SnGe5 (space group P3m1), at 6 GPa by PBEsol -> density of states within about 0.2 eV of the Fermi energy 0.044 states/eV per atom
ZrPd2Mg (space group No. 194) by PBEsol -> formation energy from the elements -0.65 eV atom⁻¹